Simulation summary

| Compound | Symmetry | System | Theory | Result |
|---|---|---|---|---|
| Sc₆CuTe₂ | P-62m | neutral Va_Sc center (11-fold site), calculated in a cell of 27 atoms | r2SCAN-L | D(E) averaged from about 0.4 eV below to about 0.4 eV above EF 1.138 states/eV per atom |
| Ti3GaC | Cmmm | neutral Ga vacancy, 30-atom cell | r2SCAN+D3(BJ) | D(E) averaged from about 0.4 eV below to about 0.4 eV above EF 0.684 states/eV per atom |
| Ti₃Pt₅ | P4/mmm | - | TM | D(E) averaged from about 0.4 eV below to about 0.4 eV above EF 0.563 states/eV per atom |
| Cr5Al8 | R3m | Fe substituting for Cr (next to 3 Al and 9 Cr), 1 in 10 | PBEsol | D(E) averaged from about 0.4 eV below to about 0.4 eV above EF 0.779 states/eV per atom; spin polarization around the Fermi energy -2.40 %; net spin magnetic moment per cell 3.981 μ_B; highest spin moment of any atom 0.921 μ_B |